* AlAuSc in P-62c, (11-22) face, outermost layer Au, subsurface Au and Sc: r2SCAN work function 3.85 eV